silicon (space group Fd-3m, cubic), substitutional Mg on the Si site at the 30° Shockley partial dislocation, Burgers vector 1/6⟨112⟩, line along ⟨110⟩, glide plane (111), core structure: glide set, with its core atoms paired along the line, one defect per 15.4 Å of line
functional: r²SCAN
remark: not checked against measurements
0/-1 charge-state transition energy at the dislocation core, referenced to the bulk valence band edge: 0.44 eV
ε(+1/0) − E_VBM in the bulk: 0.08 eV
ε(0/-1) − E_VBM in the bulk: 0.28 eV
ε(-1/-2) − E_VBM in the bulk: 0.60 eV

GaAs (space group F-43m), Ga vacancy at the As core of the 30° Shockley partial, Burgers vector 1/6⟨112⟩, line along ⟨110⟩, glide plane (111), core structure: glide set, with its core atoms paired along the line, one defect per 16.0 Å of line
functional: r²SCAN
remark: not checked against measurements; includes the potential of a charged line, which depends on the cell
+1/-1 charge-state transition energy at the dislocation core, referenced to the bulk valence band edge: 0.21 eV
-1/-2 charge-state transition energy at the dislocation core, referenced to the bulk valence band edge: 0.32 eV